* orthorhombic SbNbH8 in No. 65: PBE+D3(BJ) density of states within about 0.2 eV of the Fermi level 0.289 states/eV per atom
* orthorhombic MgInB2C2 in No. 25: DFT-PBE density of states within about 0.2 eV of the Fermi level 0.178 states/eV per atom
* tetragonal CuVO2S in No. 123: DFT-PBE density of states within about 0.2 eV of the Fermi level 0.277 states/eV per atom
* hexagonal W3Co3Ge2Si in No. 189, in the Ti3Co3Ge2Si lattice: DFT (LDA) density of states within about 0.2 eV of the Fermi level 1.206 states/eV per atom